Task: estimate the DFT-r2SCAN result for orthorhombic PuTcPH₂ [#63].
Answer: saturation magnetization 0.95 T and DOS spin polarization at EF 55 %

Task: estimate the r2SCAN+U result for trigonal AcNpTiO₆ [#149].
Answer: atomic volume 15 Å3/atom

Task: estimate the DFT-r2SCAN result for hexagonal Ca₂YNi₆Zn₉ [#191].
Answer: PDOS(EF) of calcium 3d orbitals per eV per atom of Ca 0.43, PDOS(EF) of yttrium 4d orbitals per eV per atom of Y 0.58, PDOS(EF) of nickel 3d orbitals per eV per atom of Ni 0.59 and PDOS(EF) of zinc 3d orbitals per eV per atom of Zn 0.013

Task: estimate the DFT-r2SCAN result for tetragonal Sr₃YZn₄ [#123].
Answer: distance between nearest zinc atoms 2.99 angstrom, NN Y–Zn separation 3.07 angstrom and NN Sr–Zn separation 3.32 angstrom